Simulation summary

| Crystal | Case | Functional | Remark | Thermodynamic threshold (T = 0 K) [eV] |
|---|---|---|---|---|
| Ni(NH2) + I⁺ + 2e⁻ channel in the electron ionization of gas-phase NiI(NH2) | - | ωB97M-V//ωB97X-D3(BJ) | not checked against measurements; includes a large, rough spin-orbit shift | 13.23 |
| the gas-phase dissociative ionization e⁻ + n-C6H14 → nPr⁺ (rearranged) + nPr + 2 e⁻ | parent molecule: hexane | ωB97M-V//ωB97X-D3(BJ) | - | 10.81 |